Co₂Ra₃H₁₂ (P-3m1, No. 164) by r2SCAN → electron effective mass 1.50 mₑ